ordered PbS0.5Se0.5(11-20) surface (space group R-3m, #166), 4.2 Å thin film; PBEsol; ionization potential 4.83 eV